Relaxed structures from a DFT study of atomic H adsorbed on Si-terminated NiSi2(111) precovered with 3.5 CH3 per nm²

They can include metastable forms and reference structures, such as a clean host or a free molecule. Learned potentials proposed many of the starting structures, and made any amorphous part.

A slab (C4H13Ni36Si72), relaxed in rev-vdW-DF2 with the first 54 atoms held:
125
Lattice="11.5344 0 0 -5.7672 9.9891 0 0 0 27.5" pbc="T T F"
Si 0 2.22 6
Si 3.845 2.22 6
Si 7.69 2.22 6
Si -1.922 5.55 6
Si 1.922 5.55 6
Si 5.767 5.55 6
Si -3.845 8.879 6
Si 0 8.879 6
Si 3.845 8.879 6
Ni 1.922 1.11 6.785
Ni 5.767 1.11 6.785
Ni 9.612 1.11 6.785
Ni 0 4.44 6.785
Ni 3.845 4.44 6.785
Ni 7.69 4.44 6.785
Ni -1.922 7.769 6.785
Ni 1.922 7.769 6.785
Ni 5.767 7.769 6.785
Si 0 0 7.57
Si 3.845 0 7.57
Si 7.69 0 7.57
Si -1.922 3.33 7.57
Si 1.922 3.33 7.57
Si 5.767 3.33 7.57
Si -3.845 6.659 7.57
Si 0 6.659 7.57
Si 3.845 6.659 7.57
Si 1.922 1.11 9.139
Si 5.767 1.11 9.139
Si 9.612 1.11 9.139
Si 0 4.44 9.139
Si 3.845 4.44 9.139
Si 7.69 4.44 9.139
Si -1.922 7.769 9.139
Si 1.922 7.769 9.139
Si 5.767 7.769 9.139
Ni 0 0 9.924
Ni 3.845 0 9.924
Ni 7.69 0 9.924
Ni -1.922 3.33 9.924
Ni 1.922 3.33 9.924
Ni 5.767 3.33 9.924
Ni -3.845 6.659 9.924
Ni 0 6.659 9.924
Ni 3.845 6.659 9.924
Si 0 2.22 10.709
Si 3.845 2.22 10.709
Si 7.69 2.22 10.709
Si -1.922 5.55 10.709
Si 1.922 5.55 10.709
Si 5.767 5.55 10.709
Si -3.845 8.879 10.709
Si 0 8.879 10.709
Si 3.845 8.879 10.709
Si -1.893 3.316 12.285
Si 1.958 3.311 12.275
Si 5.796 3.31 12.276
Si -3.816 6.641 12.285
Si 0.031 6.64 12.284
Si 3.876 6.639 12.287
Si -5.735 9.973 12.295
Si -1.891 9.968 12.283
Si 1.954 9.971 12.295
Ni 0.039 2.211 13.043
Ni 3.878 2.2 13.033
Ni 7.716 2.207 13.044
Ni -1.892 5.53 13.047
Ni 1.961 5.521 13.037
Ni 5.794 5.52 13.043
Ni -3.81 8.863 13.047
Ni 0.032 8.861 13.049
Ni 3.879 8.856 13.067
Si 1.961 1.091 13.827
Si 5.795 1.088 13.831
Si 9.646 1.101 13.783
Si 0.034 4.428 13.843
Si 3.879 4.412 13.848
Si -1.887 7.748 13.846
Si 1.951 7.736 13.823
Si 5.808 7.738 13.822
Si 7.725 4.423 13.851
Si 3.896 2.18 15.445
Si 0.049 2.198 15.48
Si 7.739 2.191 15.49
Si -1.866 5.507 15.463
Si 1.991 5.508 15.451
Si 5.817 5.51 15.459
Si 0.051 8.849 15.493
Si 3.902 8.835 15.538
Si -3.771 8.852 15.486
Ni 9.662 1.079 16.022
Ni 1.972 1.091 16.087
Ni 5.813 1.084 16.091
Ni 0.07 4.416 16.118
Ni 3.903 4.39 16.125
Ni 7.737 4.411 16.13
Ni -1.862 7.719 16.122
Ni 1.97 7.721 16.081
Ni 5.845 7.727 16.079
Si -1.863 3.288 16.931
Si 1.979 3.285 16.914
Si 5.813 3.276 16.922
Si -3.796 6.627 16.912
Si 0.068 6.627 16.908
Si 3.907 6.62 16.936
Si -5.72 9.963 16.891
Si 1.979 9.958 16.923
Si -1.875 9.958 16.952
H 5.731 9.953 18.399
C -1.815 3.29 18.825
C 3.956 6.591 18.829
C -1.951 9.934 18.845
C 2.013 9.955 18.824
H 3.848 0.976 19.229
H 7.479 0.953 19.203
H -0.943 2.718 19.179
H 8.8 2.849 19.237
H -1.73 4.329 19.179
H 4.827 6.001 19.154
H 3.038 6.122 19.218
H 4.043 7.609 19.235
H 1.315 9.197 19.211
H -2.89 9.456 19.166
H 3.025 9.725 19.188
H -1.105 9.364 19.258

A slab (C4H13Ni36Si72), relaxed in rev-vdW-DF2 with the first 54 atoms held:
125
Lattice="11.5344 0 0 -5.7672 9.9891 0 0 0 27.5" pbc="T T F"
Si 0 2.22 6
Si 3.845 2.22 6
Si 7.69 2.22 6
Si -1.922 5.55 6
Si 1.922 5.55 6
Si 5.767 5.55 6
Si -3.845 8.879 6
Si 0 8.879 6
Si 3.845 8.879 6
Ni 1.922 1.11 6.785
Ni 5.767 1.11 6.785
Ni 9.612 1.11 6.785
Ni 0 4.44 6.785
Ni 3.845 4.44 6.785
Ni 7.69 4.44 6.785
Ni -1.922 7.769 6.785
Ni 1.922 7.769 6.785
Ni 5.767 7.769 6.785
Si 0 0 7.57
Si 3.845 0 7.57
Si 7.69 0 7.57
Si -1.922 3.33 7.57
Si 1.922 3.33 7.57
Si 5.767 3.33 7.57
Si -3.845 6.659 7.57
Si 0 6.659 7.57
Si 3.845 6.659 7.57
Si 1.922 1.11 9.139
Si 5.767 1.11 9.139
Si 9.612 1.11 9.139
Si 0 4.44 9.139
Si 3.845 4.44 9.139
Si 7.69 4.44 9.139
Si -1.922 7.769 9.139
Si 1.922 7.769 9.139
Si 5.767 7.769 9.139
Ni 0 0 9.924
Ni 3.845 0 9.924
Ni 7.69 0 9.924
Ni -1.922 3.33 9.924
Ni 1.922 3.33 9.924
Ni 5.767 3.33 9.924
Ni -3.845 6.659 9.924
Ni 0 6.659 9.924
Ni 3.845 6.659 9.924
Si 0 2.22 10.709
Si 3.845 2.22 10.709
Si 7.69 2.22 10.709
Si -1.922 5.55 10.709
Si 1.922 5.55 10.709
Si 5.767 5.55 10.709
Si -3.845 8.879 10.709
Si 0 8.879 10.709
Si 3.845 8.879 10.709
Si -1.891 3.315 12.273
Si 1.958 3.313 12.274
Si 5.8 3.314 12.275
Si -3.815 6.642 12.285
Si 0.031 6.64 12.297
Si 3.874 6.64 12.298
Si -5.734 9.972 12.284
Si -1.887 9.972 12.283
Si 1.956 9.97 12.296
Ni 0.039 2.203 13.024
Ni 3.879 2.2 13.034
Ni 7.725 2.206 13.038
Ni -1.895 5.522 13.048
Ni 5.8 5.523 13.05
Ni -3.808 8.872 13.041
Ni 1.954 5.516 13.054
Ni 0.031 8.867 13.063
Ni 3.885 8.868 13.067
Si 1.958 1.095 13.82
Si 5.803 1.1 13.826
Si 9.652 1.104 13.814
Si 0.029 4.415 13.838
Si 3.884 4.413 13.846
Si -1.891 7.743 13.821
Si 1.957 7.739 13.798
Si 5.812 7.744 13.814
Si 7.723 4.417 13.866
Si 0.059 2.194 15.426
Si 3.896 2.185 15.441
Si 7.743 2.189 15.449
Si -1.868 5.514 15.461
Si 1.982 5.513 15.496
Si 5.827 5.508 15.465
Si 3.912 8.848 15.537
Si -3.78 8.86 15.479
Si 0.055 8.85 15.545
Ni 1.985 7.735 16.044
Ni 1.971 1.097 16.081
Ni 5.819 1.093 16.09
Ni 9.675 1.099 16.072
Ni 0.055 4.396 16.115
Ni 3.904 4.393 16.125
Ni -1.873 7.729 16.082
Ni 5.845 7.726 16.069
Ni 7.747 4.399 16.168
Si -1.854 3.281 16.888
Si 1.972 3.279 16.901
Si 5.809 3.277 16.901
Si -3.784 6.646 16.91
Si 0.062 6.623 16.928
Si 3.907 6.628 16.927
Si -5.707 9.957 16.905
Si -1.877 9.961 16.937
Si 1.988 9.958 16.923
H 5.795 9.897 18.414
C 7.821 0.052 18.819
C 0.018 6.533 18.823
C 4.004 6.623 18.821
C -1.984 9.988 18.83
H 7.7 1.101 19.129
H -0.934 6.075 19.133
H 4.897 6.054 19.123
H -2.922 9.507 19.149
H 3.789 1.044 19.177
H 0.843 5.9 19.183
H 4.089 7.648 19.21
H 3.029 9.678 19.177
H 3.115 6.142 19.255
H 0.102 7.528 19.281
H 1.258 9.438 19.278
H -1.139 9.453 19.287

A slab (C4H13Ni36Si72), relaxed in rev-vdW-DF2 with the first 54 atoms held:
125
Lattice="11.5344 0 0 -5.7672 9.9891 0 0 0 27.5" pbc="T T F"
Si 0 2.22 6
Si 3.845 2.22 6
Si 7.69 2.22 6
Si -1.922 5.55 6
Si 1.922 5.55 6
Si 5.767 5.55 6
Si -3.845 8.879 6
Si 0 8.879 6
Si 3.845 8.879 6
Ni 1.922 1.11 6.785
Ni 5.767 1.11 6.785
Ni 9.612 1.11 6.785
Ni 0 4.44 6.785
Ni 3.845 4.44 6.785
Ni 7.69 4.44 6.785
Ni -1.922 7.769 6.785
Ni 1.922 7.769 6.785
Ni 5.767 7.769 6.785
Si 0 0 7.57
Si 3.845 0 7.57
Si 7.69 0 7.57
Si -1.922 3.33 7.57
Si 1.922 3.33 7.57
Si 5.767 3.33 7.57
Si -3.845 6.659 7.57
Si 0 6.659 7.57
Si 3.845 6.659 7.57
Si 1.922 1.11 9.139
Si 5.767 1.11 9.139
Si 9.612 1.11 9.139
Si 0 4.44 9.139
Si 3.845 4.44 9.139
Si 7.69 4.44 9.139
Si -1.922 7.769 9.139
Si 1.922 7.769 9.139
Si 5.767 7.769 9.139
Ni 0 0 9.924
Ni 3.845 0 9.924
Ni 7.69 0 9.924
Ni -1.922 3.33 9.924
Ni 1.922 3.33 9.924
Ni 5.767 3.33 9.924
Ni -3.845 6.659 9.924
Ni 0 6.659 9.924
Ni 3.845 6.659 9.924
Si 0 2.22 10.709
Si 3.845 2.22 10.709
Si 7.69 2.22 10.709
Si -1.922 5.55 10.709
Si 1.922 5.55 10.709
Si 5.767 5.55 10.709
Si -3.845 8.879 10.709
Si 0 8.879 10.709
Si 3.845 8.879 10.709
Si -1.893 3.312 12.297
Si 1.954 3.312 12.287
Si 5.798 3.309 12.285
Si -3.814 6.641 12.286
Si 0.029 6.64 12.284
Si 3.879 6.637 12.284
Si -5.733 9.974 12.285
Si -1.89 9.973 12.275
Si 1.957 9.968 12.286
Ni 3.877 2.198 13.044
Ni 1.959 5.532 13.042
Ni 5.798 5.527 13.047
Ni -3.807 8.865 13.037
Ni 0.032 8.861 13.035
Ni 3.884 8.852 13.041
Ni 0.038 2.199 13.054
Ni 7.715 2.196 13.052
Ni -1.891 5.536 13.051
Si 5.794 1.086 13.847
Si 9.65 1.088 13.816
Si 0.033 4.426 13.828
Si 3.88 4.418 13.833
Si 7.724 4.413 13.835
Si 1.954 7.747 13.821
Si 5.808 7.75 13.818
Si -1.883 7.755 13.842
Si 1.961 1.086 13.853
Si 0.059 8.837 15.449
Si 0.055 2.183 15.497
Si 3.905 2.191 15.46
Si 7.74 2.186 15.499
Si -1.859 5.522 15.5
Si 1.98 5.52 15.484
Si 5.823 5.51 15.492
Si 3.912 8.832 15.481
Si -3.783 8.852 15.451
Ni 1.989 1.08 16.132
Ni 5.816 1.06 16.119
Ni 9.658 1.063 16.068
Ni 0.064 4.403 16.084
Ni 3.896 4.404 16.093
Ni 7.752 4.41 16.096
Ni 1.98 7.739 16.079
Ni 5.847 7.732 16.072
Ni -1.869 7.75 16.118
Si -1.861 3.287 16.936
Si 1.978 3.319 16.922
Si 5.823 3.293 16.948
Si -3.795 6.622 16.921
Si 0.059 6.627 16.944
Si 3.907 6.633 16.933
Si 1.984 9.94 16.91
Si -5.718 9.952 16.913
Si -1.868 9.956 16.904
H 5.77 9.944 18.421
C -1.809 3.191 18.829
C 5.783 3.221 18.842
C 0.011 6.685 18.839
C 3.968 6.726 18.827
H -0.866 2.715 19.142
H 3.884 7.777 19.143
H 6.585 2.562 19.207
H 8.885 2.586 19.198
H 4.814 2.81 19.166
H -0.967 6.328 19.196
H 4.926 6.324 19.19
H 0.15 7.725 19.173
H -1.867 4.197 19.271
H 5.918 4.223 19.275
H 0.803 6.054 19.269
H 3.144 6.149 19.271

A slab (C4H13Ni36Si72), relaxed in rev-vdW-DF2 with the first 54 atoms held:
125
Lattice="11.5344 0 0 -5.7672 9.9891 0 0 0 27.5" pbc="T T F"
Si 0 2.22 6
Si 3.845 2.22 6
Si 7.69 2.22 6
Si -1.922 5.55 6
Si 1.922 5.55 6
Si 5.767 5.55 6
Si -3.845 8.879 6
Si 0 8.879 6
Si 3.845 8.879 6
Ni 1.922 1.11 6.785
Ni 5.767 1.11 6.785
Ni 9.612 1.11 6.785
Ni 0 4.44 6.785
Ni 3.845 4.44 6.785
Ni 7.69 4.44 6.785
Ni -1.922 7.769 6.785
Ni 1.922 7.769 6.785
Ni 5.767 7.769 6.785
Si 0 0 7.57
Si 3.845 0 7.57
Si 7.69 0 7.57
Si -1.922 3.33 7.57
Si 1.922 3.33 7.57
Si 5.767 3.33 7.57
Si -3.845 6.659 7.57
Si 0 6.659 7.57
Si 3.845 6.659 7.57
Si 1.922 1.11 9.139
Si 5.767 1.11 9.139
Si 9.612 1.11 9.139
Si 0 4.44 9.139
Si 3.845 4.44 9.139
Si 7.69 4.44 9.139
Si -1.922 7.769 9.139
Si 1.922 7.769 9.139
Si 5.767 7.769 9.139
Ni 0 0 9.924
Ni 3.845 0 9.924
Ni 7.69 0 9.924
Ni -1.922 3.33 9.924
Ni 1.922 3.33 9.924
Ni 5.767 3.33 9.924
Ni -3.845 6.659 9.924
Ni 0 6.659 9.924
Ni 3.845 6.659 9.924
Si 0 2.22 10.709
Si 3.845 2.22 10.709
Si 7.69 2.22 10.709
Si -1.922 5.55 10.709
Si 1.922 5.55 10.709
Si 5.767 5.55 10.709
Si -3.845 8.879 10.709
Si 0 8.879 10.709
Si 3.845 8.879 10.709
Si -1.891 3.308 12.287
Si 1.954 3.318 12.274
Si 5.802 3.313 12.267
Si -3.819 6.646 12.276
Si 0.026 6.64 12.277
Si 3.876 6.65 12.278
Si -5.738 9.973 12.3
Si -1.885 9.969 12.272
Si 1.963 9.968 12.289
Ni 3.88 2.204 13.029
Ni -1.901 5.528 13.041
Ni 5.791 5.527 13.044
Ni 0.049 2.213 13.059
Ni 7.715 2.199 13.053
Ni 1.962 5.539 13.054
Ni 3.876 8.849 13.095
Ni -3.799 8.867 13.055
Ni 0.041 8.857 13.062
Si 1.968 1.096 13.837
Si 5.795 1.094 13.826
Si 9.652 1.103 13.802
Si 0.034 4.436 13.832
Si 3.882 4.415 13.826
Si 7.716 4.42 13.83
Si 5.817 7.744 13.823
Si -1.88 7.745 13.852
Si 1.955 7.745 13.869
Si 3.901 2.2 15.402
Si -1.914 5.496 15.426
Si 1.983 5.527 15.436
Si 5.817 5.522 15.441
Si 0.059 8.853 15.448
Si 0.062 2.211 15.497
Si 7.744 2.197 15.483
Si -3.771 8.856 15.462
Si 3.915 8.858 15.563
Ni 9.678 1.103 16.048
Ni 1.998 1.096 16.12
Ni 5.804 1.085 16.106
Ni 0.06 4.449 16.115
Ni 3.894 4.402 16.107
Ni 7.717 4.41 16.116
Ni 5.857 7.74 16.085
Ni -1.844 7.726 16.162
Ni 1.984 7.744 16.187
Si 7.766 0.029 16.925
Si -1.869 3.31 16.938
Si 1.983 3.312 16.895
Si 5.807 3.303 16.89
Si -3.804 6.626 16.904
Si 0.018 6.6 16.889
Si 3.954 6.619 16.927
Si -5.706 9.976 16.924
Si -1.867 9.979 16.879
H 1.306 7.346 17.649
C 7.628 0.04 18.818
C -1.87 3.445 18.83
C 3.949 6.528 18.819
C -5.606 9.98 18.819
H -1.868 4.511 19.104
H -4.728 9.395 19.131
H 0.957 9.476 19.117
H 0.28 1.023 19.181
H 7.534 1.077 19.174
H 3.072 5.952 19.155
H 4.864 6.013 19.154
H -0.973 2.969 19.254
H 8.764 2.975 19.253
H 3.917 7.529 19.272
H 5.028 9.542 19.272
H 2.739 9.565 19.29

A slab (C4H13Ni36Si72), relaxed in rev-vdW-DF2 with the first 54 atoms held:
125
Lattice="11.5344 0 0 -5.7672 9.9891 0 0 0 27.5" pbc="T T F"
Si 0 2.22 6
Si 3.845 2.22 6
Si 7.69 2.22 6
Si -1.922 5.55 6
Si 1.922 5.55 6
Si 5.767 5.55 6
Si -3.845 8.879 6
Si 0 8.879 6
Si 3.845 8.879 6
Ni 1.922 1.11 6.785
Ni 5.767 1.11 6.785
Ni 9.612 1.11 6.785
Ni 0 4.44 6.785
Ni 3.845 4.44 6.785
Ni 7.69 4.44 6.785
Ni -1.922 7.769 6.785
Ni 1.922 7.769 6.785
Ni 5.767 7.769 6.785
Si 0 0 7.57
Si 3.845 0 7.57
Si 7.69 0 7.57
Si -1.922 3.33 7.57
Si 1.922 3.33 7.57
Si 5.767 3.33 7.57
Si -3.845 6.659 7.57
Si 0 6.659 7.57
Si 3.845 6.659 7.57
Si 1.922 1.11 9.139
Si 5.767 1.11 9.139
Si 9.612 1.11 9.139
Si 0 4.44 9.139
Si 3.845 4.44 9.139
Si 7.69 4.44 9.139
Si -1.922 7.769 9.139
Si 1.922 7.769 9.139
Si 5.767 7.769 9.139
Ni 0 0 9.924
Ni 3.845 0 9.924
Ni 7.69 0 9.924
Ni -1.922 3.33 9.924
Ni 1.922 3.33 9.924
Ni 5.767 3.33 9.924
Ni -3.845 6.659 9.924
Ni 0 6.659 9.924
Ni 3.845 6.659 9.924
Si 0 2.22 10.709
Si 3.845 2.22 10.709
Si 7.69 2.22 10.709
Si -1.922 5.55 10.709
Si 1.922 5.55 10.709
Si 5.767 5.55 10.709
Si -3.845 8.879 10.709
Si 0 8.879 10.709
Si 3.845 8.879 10.709
Si -1.893 3.309 12.287
Si 1.953 3.312 12.282
Si 5.798 3.31 12.293
Si -3.813 6.64 12.294
Si 0.032 6.645 12.285
Si 3.876 6.642 12.273
Si -5.741 9.971 12.275
Si -1.893 9.974 12.294
Si 1.955 9.97 12.277
Ni 0.026 2.196 13.042
Ni 7.732 2.189 13.041
Ni 1.956 5.539 13.036
Ni 5.795 5.538 13.047
Ni -3.827 8.863 13.048
Ni 0.046 8.861 13.046
Ni 3.873 8.858 13.039
Ni 3.874 2.203 13.057
Ni -1.882 5.526 13.06
Si 1.953 1.093 13.846
Si 5.802 1.094 13.827
Si 9.649 1.084 13.847
Si 0.044 4.415 13.819
Si 3.876 4.423 13.837
Si 7.716 4.412 13.798
Si -1.89 7.759 13.775
Si 5.791 7.752 13.847
Si 1.96 7.748 13.852
Si 1.978 5.524 15.44
Si 3.891 8.844 15.425
Si 0.046 2.188 15.45
Si 3.906 2.187 15.498
Si 7.755 2.185 15.482
Si -1.864 5.51 15.534
Si 5.826 5.51 15.489
Si -3.794 8.847 15.489
Si 0.058 8.85 15.482
Ni 7.747 4.398 16.041
Ni -1.869 7.742 16.01
Ni 1.968 1.084 16.127
Ni 5.838 1.076 16.085
Ni 9.672 1.057 16.128
Ni 0.073 4.402 16.079
Ni 3.887 4.417 16.113
Ni 1.984 7.739 16.14
Ni 5.805 7.739 16.128
Si -1.871 3.3 16.933
Si 1.964 3.309 16.899
Si 5.828 3.3 16.94
Si -3.777 6.619 16.919
Si 0.034 6.632 16.9
Si 3.89 6.628 16.896
Si -1.859 9.948 16.927
Si -5.718 9.957 16.895
Si 1.962 9.968 16.913
H -0.073 6.641 18.407
C -1.788 3.271 18.827
C 5.708 3.347 18.833
C -3.736 6.677 18.818
C -1.847 9.892 18.822
H -0.877 2.734 19.132
H 4.766 2.876 19.148
H 3.967 0.923 19.229
H 8.872 2.745 19.239
H -1.753 4.293 19.232
H 5.692 4.39 19.182
H 7.112 5.93 19.24
H -2.719 6.48 19.187
H -4.057 7.671 19.161
H -0.972 9.325 19.173
H -2.765 9.415 19.194
H 6.55 2.815 19.299
